First-principles data

formula; symmetry; system; theory; remark; substitution energy [eV]
Pb₃Cd₃S₄Se₂; Cm; Al(Cd) (next to 4 S), site fraction 1/9; PBEsol; -; -0.5
Ta₃WIr₄; Pmmm; Au(Ir) (next to 4 Ir, 6 Ta and 2 W), site fraction 1/16; MACE-MPA-0 (machine-learned potential); -; 1.3
Ta4CN3; P-6m2; As substituting for N (site 1 of 2), 1 in 12; MACE-MPA-0 (machine-learned potential); -; 4.6
Zr₈C₃N₄O; R-3m; B(C), site fraction 1/6; PET-OMat-S (machine-learned potential); -; 0.9
AgNCO; P2₁/m; Mg(Ag), site fraction 1/8; r2SCAN+D3(BJ); -; -2.0
La₃InO₆; Cmc2₁; Pb(In), site fraction 1/4; HSE06; -; 2.3
MnP-type PdSi; Pnma; As substituting for Pd, 1 in 16; r²SCAN; -; 3.2
cubic antiperovskite Ca3GeO; Pm-3m; Ba substituting for Ca, 1 in 21; PET-OMat-S (machine-learned potential); -; 1.0
GeSi₅; Amm2; Ga(Ge), site fraction 1/12; PBEsol; -; 0.3
TiTa₂; I4/mmm; Hf(Ta), site fraction 1/18; OFR2; doubtful: it includes the strain energy of another functional's geometry; 0.2
Ba₂ScAsO₆; Fm-3m; Ge(As), site fraction 1/4; PET-OMat-S+D3(BJ) (machine-learned potential); -; -0.1
La2NiN2; I4/mmm; O substituting for N, 1 in 10; HSE06; -; -3.5
Sr₃Au₄Al₂; C2/m; Pt(Au) (3-fold site), site fraction 1/12; r²SCAN; -; -0.7
alpha-quartz germanium(IV) oxide; -; Zn(Ge), site fraction 1/9; LDA; doubtful: it includes the strain energy of another functional's geometry; 5.4
Ag₆SnSb; P4/mmm; Mg(Sn), site fraction 1/4; r²SCAN; doubtful; -0.5
PtPd₉Bi₂; P4/mmm; Zn(Pd) (site 2 of 4), site fraction 1/18; BEEF-vdW; doubtful: it includes the strain energy of another functional's geometry; -0.3
Cd₂Hg₃Se₃Te₂; Cm; Br(Se) (site 3 of 3), site fraction 1/9; SevenNet-0 (machine-learned potential); -; -0.7
ruthenia (RuO₂); Pa-3; S(O), site fraction 1/32; MACE-MPA-0 (machine-learned potential); -; 2.1
gamma2-Mn₅Al₈; -; Nb(Mn) (next to 7 Al and 5 Mn), site fraction 1/10; r²SCAN; doubtful; -0.1
PdNiAgIn2; P3m1; Au substituting for Pd (next to 6 Ag, 2 In and 3 Ni), 1 in 6; PBEsol; -; 0.2
Au₃CuSn₄; P-3m1; In(Sn) (site 1 of 4), site fraction 1/24; PBEsol; -; 0.0
Hf3Zr2Se6Te4; P3m1; Ta substituting for Zr (site 1 of 2), 1 in 6; LDA; doubtful: it includes the strain energy of another functional's geometry; 1.8
CaGe2O5; Pbam; Cd substituting for Ca, 1 in 4; r2SCAN+rVV10; doubtful: it includes the strain energy of another functional's geometry; 4.7
ordered In₀.₅Al₀.₅Sb; R3m; Cd(Al), site fraction 1/7; r²SCAN; -; 0.6